crystal  space group  case  theory  remark  computed VBM–CBM gap [eV]  experiment
Fe2PtPd3Ni2  Pmmm  -  PBEsol  -  0.00  -
LaMoN3  Ama2  at the lattice parameters of YMoN3  HSE06  -  2.07  -
Pb4CdTe5  I4/mmm  -  HSE06  -  0.65  -
CaPb4Se5  I4/m  -  HSE06  -  1.52  -
KLi3H4Se4  P2  -  HSE06  -  3.68  -
Gd2Zr2O7  C2/m  -  M08-SO  -  7.94  -
MnMoIr6  P-6m2  magnetic ordering: 120° spiral  PBEsol  -  0.00  -
Nb3S2Te4  P3m1  -  rev-vdW-DF2  -  0.00  -
Ti4PbC2Se  P-6m2  -  PBEsol  -  0.00  -
cubic Mg2Ge  -  uniaxial [001] strain of +2%  HSE06  -  0.47  unstrained Mg2Ge (antifluorite, Fm-3m): band gap = 0.54 eV (298 K, indirect)
V2Se3SH2  R3m  -  rev-vdW-DF2  -  0.79  -
Cs2Li4ReO6  P-3m1  -  LDA+U  doubtful: differences from other cells or methods may come from unequal k-meshes, smearings or other settings  0.00  -